1. CaPtAl4 (Pmma): DFT-r2SCAN N(EF) including spin-orbit coupling 0.22 per eV per atom, cohesion energy calculated with SO coupling 4.24 eV atom⁻¹
2. Ir6ZnAl5 (Cmmm): DFT-r2SCAN elastic tensor component C44 143 GPa, elastic tensor component C55 144 GPa, elastic tensor component C66 131 GPa
3. UP2O7 (P1): r²SCAN+U elastic tensor component C44 20.1 GPa, elastic tensor component C55 22.0 GPa, elastic tensor component C66 19.9 GPa, elastic tensor component C14 0.6 GPa, elastic tensor component C15 -1.7 GPa, elastic tensor component C16 2.0 GPa
4. Sc2ZrRh3Ge3 (Amm2): DFT-r2SCAN n(Sc 3d) per atom summed over filled states 1.8, scandium 3d band centre (filled states only, Fermi level at zero) -2.30 eV, n(Zr 4d) per atom summed over filled states 3.0, zirconium 4d band centre (filled states only, Fermi level at zero) -2.62 eV, n(Rh 4d) per atom summed over filled states 8.3, rhodium 4d band centre (filled states only, Fermi level at zero) -2.93 eV
5. Ti5TaC4 (C2/m): DFT-r2SCAN ρλ along the worst axis 42.3 ×10⁻¹⁶ Ω m²
6. Sc3PdGe3 (C2/m): DFT-r2SCAN intensity reflection coefficient at 450 nm 45 %, intensity reflection coefficient at 550 nm 47 %, intensity reflection coefficient at 633 nm 46 %, intensity reflection coefficient at 650 nm 46 %
7. Y3Ag2Ga3 (Cmcm): DFT-r2SCAN hyperbolic window width 0.00 eV, absorptive part ε2 of the interband dielectric function averaged from 800 to 2500 nm 39
8. BiNiPuO6 (P-31c): DFT-HSE06 calculated electronic band gap 1.9 eV
9. Sr2YTaO6 (I4/m): DFT-r2SCAN theoretical density 6.36 g/cm³
10. Li2ScSbSe4 (P2/m): DFT-r2SCAN hole effective mass at 10 degrees from the crystallographic c direction 0.15 m_0, m* of holes at 10° from the normal to (100) 0.65 m_0, b-axis hole effective mass 0.68 m_0
11. La2SbS (R-3m): r²SCAN+rVV10 absorption cross section per particle volume (C_abs/V) for a small sphere immersed in water, 400 to 700 nm 13 μm²/μm³, absorption cross section per particle volume (C_abs/V) for a small sphere immersed in water, 700 to 1350 nm 14 μm²/μm³
12. AgAu6Al2 (Amm2): DFT-r2SCAN elastic tensor component C44 13.5 GPa, elastic tensor component C55 34.5 GPa, elastic tensor component C66 36.3 GPa
13. SrZn11 (I41/amd): DFT-r2SCAN bulk modulus K 82 GPa
14. SrRhGeH (P4/nmm): DFT-HSE06 calculated electronic band gap 0.0 eV
15. BaCe(PO4)2 (C2/c): DFT-r2SCAN average atomic basin volume of barium from Bader analysis 24.0 Å3, average atomic basin volume of cerium from Bader analysis 14.9 Å3, average atomic basin volume of phosphorus from Bader analysis 2.7 Å3, average atomic basin volume of oxygen from Bader analysis 14.2 Å3
16. FePd2Au (P4/mmm): DFT-r2SCAN imaginary part of the dielectric constant due to interband transitions at 0.5 eV 41, imaginary part of the dielectric constant due to interband transitions at 0.75 eV 70, imaginary part of the dielectric constant due to interband transitions at 1 eV 58, imaginary part of the dielectric constant due to interband transitions at 1.25 eV 63, imaginary part of the dielectric constant due to interband transitions at 1.5 eV 56, imaginary part of the dielectric constant due to interband transitions at 2 eV 31
17. EuCu6P2 (P4/mmm): DFT-r2SCAN intensity reflection coefficient at 450 nm 38 %, intensity reflection coefficient at 550 nm 49 %, intensity reflection coefficient at 633 nm 51 %, intensity reflection coefficient at 650 nm 52 %
18. Gd2Re2Si2B (C2/m): DFT-r2SCAN E_form -0.6 eV atom⁻¹
19. Zr4Ru3Rh (Pmmm): DFT-r2SCAN Zr 4d PDOS at EF (states/eV/Zr atom) 0.43, Ru 4d PDOS at EF (states/eV/Ru atom) 0.42, Rh 4d PDOS at EF (states/eV/Rh atom) 0.70
20. NbFeRuZn (I-4m2): DFT-r2SCAN ωp 2.58 eV, Fermi velocity vF (rms) 2.31 ×10⁵ m/s, ρλ 19.3 ×10⁻¹⁶ Ω m², lowest Drude plasma frequency 2.52 eV, Drude plasma energy (maximum over directions) 2.70 eV, ρλ product along the best axis 17.7 ×10⁻¹⁶ Ω m²
21. CsKSnF4 (I4mm): DFT-HSE06 calculated smallest valence-to-conduction band separation at the same k-point 4.94 eV, bandgap calculated with spin–orbit coupling (SOC) 4.65 eV, calculated lowest direct energy gap with spin–orbit effects 4.88 eV
22. KUSe2Cl (P21/m): r²SCAN+rVV10 U magnetic moment 1.93 Bohr magnetons
23. SrLuAgS3 (C2/m): DFT-HSE06 calculated smallest valence-to-conduction band separation at the same k-point 1.86 eV, bandgap calculated with spin–orbit coupling (SOC) 1.81 eV
24. Ba2NpSe2S2 (I4/mmm): r²SCAN+rVV10 max. atomic-sphere spin moment ms 2.84 Bohr magnetons